formula  symmetry  system  theory  remark  result
AgZnBi intermetallic  No. 12  -  MACE-MPA-0 (machine-learned potential)  -  mean atomic volume 23 Å^3/atom
ordered Sn0.75Ge0.25S0.5Se1.5  No. 156  -2.4% uniaxial strain parallel to [1-100]  HSE12  -  theoretical smallest valence-to-conduction band gap at the same k-point 1.231 eV
Cs2BaMnBr6  P-3m1  on the lattice of Cs2SrMnBr6  PET-OMat-S (machine-learned potential)  -  lowest optical phonon frequency at Γ (imaginary shown as negative) -39.17 cm-1
Na2PtBr6  R-3  -  rVV10  -  bulk modulus 20 GPa
TiPtZn intermetallic  No. 63  in the HfPtZn lattice  r²SCAN+D3(BJ)+SOC  -  theoretical E_gap 0.0 eV
InTi2Mo intermetallic  No. 123  -  PET-OMat-S (machine-learned potential)  -  elastic stiffness c44 59.96 GPa; Poisson's ratio (Voigt–Reuss–Hill average) 0.285; longitudinal wave speed cL in a polycrystal 5.237 km s⁻¹; S-wave velocity of the polycrystalline material 2.873 km s⁻¹; Debye characteristic temperature from elastic data 366.1 K
ordered Cs0.5K0.5NaTe  No. 99  biaxial ε∥ = +1.2%, (110) plane  PET-OMat-S (machine-learned potential)  without LO-TO splitting  maximum zone-center phonon frequency (no LO-TO splitting) 169 cm-1
hafnium aluminum carbide HfAlC2  No. 123  -  r²SCAN  -  mean atomic volume 11 Å^3/atom
FePdPt2  P4/mmm  +1.5% uniaxial strain along [110], other dimensions held  LDA  -  net magnetization 1.0 μ_B/atom
Nb5Ru3 intermetallic  No. 123  -  MACE-MPA-0 (machine-learned potential)  without LO-TO splitting  maximum zone-center phonon frequency (no LO-TO splitting) 232 cm-1
barium bismuth oxide BaBi2O4  No. 12  pressure: 4.5 GPa  HSE06+D3(BJ)  -  lowest optical phonon frequency at Γ (imaginary shown as negative) 44.74 cm-1
titanium indium nitride Ti2InN  No. 194  -  r²SCAN+rVV10  -  DOS within ~0.2 eV of EF 0.522 states/eV per atom
Zr6Si2P  P-62m  -  r²SCAN  -  formation enthalpy -0.9 eV/atom
beryllium zinc sulfide BeZn2S3  No. 44  -  r²SCAN  -  mean atomic volume 18 Å^3/atom
Heusler TaCo2Al  -  -  BEEF-vdW  -  formation enthalpy -0.5 eV/atom
Y6TeO12  No. 148  -  r²SCAN  without LO-TO splitting  maximum zone-center phonon frequency (no LO-TO splitting) 702 cm-1